With r2SCAN, we obtain for the (001) TaMoB surface [Cmcm] (t_film = 7.9 Å) an electron work function of 3.81 eV.

Calculations on the (11-20) Ru₄RhNi surface [P3m1] (t_film = 5.3 Å) with PBEsol yield a D(E) averaged from about 0.2 eV below to about 0.2 eV above EF of 1.625 states/eV per atom, a spin polarization near EF of -0.30 % and a maximum spin magnetic moment on a single atom of 0.643 μB.

Calculations on the (0001) Rh₃Ga₂Al₂ surface [R-3m] (t_film = 20.2 Å) with r2SCAN+SOC yield a calculated energy gap of 0.00 eV.

With PET-OMAD-S+D3(BJ) (machine-learned potential), we obtain for a 2D sheet of InAlS₂Se [Cmc2₁] (2 ML) a cleavage energy of 0.48 J m⁻².